amorphous In-Ga-Zn oxide (In:Ga:Zn = 2:1:3), In atom (bonded to 5 O; to 6 O without the defect; 3.70 Å from the defect) at interstitial H (charge +1; as a hydroxyl; nearest metals Zn at 2.3 Å, Zn at 2.4 Å, Ga at 2.5 Å, In at 2.9 Å and In at 2.9 Å)
functional: r2SCAN
remark: not checked against measurements; a learned potential made the glass; without the cell's charged background, about 0.2 eV higher per unit of positive charge; with the core hole its sign may differ
initial-state In 1s core-level binding energy shift relative to the In average in the defect-free film: 0.16 eV
initial-state In 1s core-level binding energy shift relative to the same atom in the defect-free structure: 0.09 eV

amorphous GeO2, reaction Ge-O + H2 → Ge-H + H-O of one molecule with one Ge-O bond, at one 1.77 Å bond picked for a low transition state, with the attacked Ge bonded to 4 O, and the leaving O to 2 Ge at an angle of 116° to the bond
functional: r²SCAN+rVV10
remark: not checked against measurements; a learned potential made the glass
reactant complex energy with respect to the isolated molecule and the empty glass: -0.10 eV

loss of one H atom from adsorbed SiH2N(CH3)2 to the Mo(110) surface, leaving SiHN(CH3)2* and H*
functional: r²SCAN+rVV10//rev-vdW-DF2
remark: not checked against measurements
ΔE_r (each adsorbed species calculated separately): -0.38 eV

a-Al2O3-coated a-InGaZn4O7, O vacancy with added 2 H (charge +2; 1.2 Å into the amorphous Al2O3 from the interface; nearest its centre are H at 1.5 Å, Al at 1.9 Å and O at 2.0 Å) in a stack
functional: PBEsol on HSE06 geometries
remark: atoms' shifts narrowly missed their lab check; one small model of the interface; includes a wider rearrangement of the stack
initial-state Al 2p XPS shift produced by the defect at a single atomic site 3.3 Å from its center: 0.33 eV
defect-induced O 1s XPS binding energy shift in the initial-state approximation for the one atom of the lower-valued of 2 types located 3.5 Å from the center of the defect: 0.59 eV
defect-induced ΔE_B(O 1s) (initial state, one atom 3.5 Å from the defect center, higher of 2 distinct values there): 0.81 eV
initial-state O 1s XPS shift produced by the defect at a single atomic site 4.0 Å from its center: 0.79 eV
initial-state O 1s XPS shift produced by the defect at a single atomic site 4.2 Å from its center: 0.21 eV
initial-state Al 2p XPS shift produced by the defect at a single atomic site 4.4 Å from its center: 0.50 eV

fluorinated α-Al2O3 (0001) surface with an F coverage of 15.3 nm⁻², reaction Al* + 3 F* + SiH4(g) → Al vacancy + AlHF2(g) + SiH3F(g) at a top Al atom (originally bonded to 3 O and 3 F), A = 1.37 nm² per surface cell
functional: ωB97M-V//r²SCAN+rVV10
remark: r2SCAN+rVV10 missed its lab check on which materials etch
overall reaction energy per atom removed: 5.08 eV

zinc-blende SiGe (space group F-43m), interstitial Cu, an ordered alloy, charge 0, spin 1/2, about Td symmetry, nucleus: Ge with 4 Si at 2.40 Å, 4.81 Å from the atom with the most spin, mean of 4 alike
functional: r²SCAN on HSE06 geometries
remark: probably depends on the cell's size; the isotropic part lacks core polarization
a_iso(⁷³Ge): -7.25 MHz
⁷³Ge axial hyperfine parameter b (defined by A∥ = a + 2b): -0.12 MHz

freestanding ZrO2 membrane with (111) faces and 5 cation layers, derived from the monoclinic P21/c polymorph, HCl adsorbed on both faces, 3 per 49 Å² on each
functional: r²SCAN+rVV10
remark: not checked against measurements
layer-averaged bond length for cation layer 1 (layer 1 outermost, both faces averaged): 2.202 Å
layer-averaged bond length for cation layer 2 (layer 1 outermost, both faces averaged): 2.144 Å
layer-averaged bond length for cation layer 3 (layer 1 outermost, both faces averaged): 2.146 Å

anatase titanium dioxide, chromium-on-titanium substitution (Cr(Ti)), ground-state configuration in each charge state
functional: HSE06
remark: the supercell may bias an open shell's anisotropy; not checked against measurements
Fermi level above E_V at which the stable charge state changes between 0 and -1, for a hydrostatic volume change of -1.5%: 1.882 eV
CTL (0/-1) referenced to the valence band edge, -2% in-plane biaxial strain on (001): 2.040 eV
CTL (0/-1) from the valence band edge at -1% strain, [100] uniaxial loading, most favourable orientation: 1.922 eV